## cubic Rh2FeIn (space group No. 225)
r²SCAN results
calculated band gap: 0.00 eV

## monoclinic MoP2O7 (space group No. 5)
r2SCAN+U results
occupation n_4d per Mo atom: 3.7
VBM-referenced center of mass of the occupied Mo 4d partial DOS: -3.99 eV
occupation n_3p per P atom: 1.1
VBM-referenced center of mass of the occupied P 3p partial DOS: -6.71 eV
occupation n_2p per O atom: 5.0
VBM-referenced center of mass of the occupied O 2p partial DOS: -4.29 eV

## rhombohedral Na3Li3V2F12 (space group No. 167)
r2SCAN+U results
E above hull: 0.0 meV atom⁻¹
density ρ: 2.98 g/cm³
experiment: Na3Li3V2F12 (garnet, Ia-3d): density 2.93 g/cm³ (powder, experimental density, not X-ray)

## tetragonal MgMnRh4Al2 (space group No. 123)
r²SCAN results
calculated band gap: 0.00 eV

## tetragonal Ac3Ta2O2N5 (space group No. 139)
HSE results
calculated smallest direct band-gap energy E_g,dir: 1.50 eV
calculated E_g (with SOC): 1.26 eV
calculated spin-orbit-corrected direct band-gap energy: 1.33 eV

## C7H8CdN4O5S (space group P21)
r2SCAN+rVV10 results
density ρ: 2.38 g/cm³

## triclinic K4Ni3O6 (space group No. 1)
r2SCAN+U results
average Bader volume per K atom: 20.1 Å3
average Bader volume per Ni atom: 12.9 Å3
average Bader volume per O atom: 15.3 Å3

## ZrGaAl6 (space group Cmmm)
r²SCAN results
worst-axis ρ_0λ: 16.3 ×10⁻¹⁶ Ω m²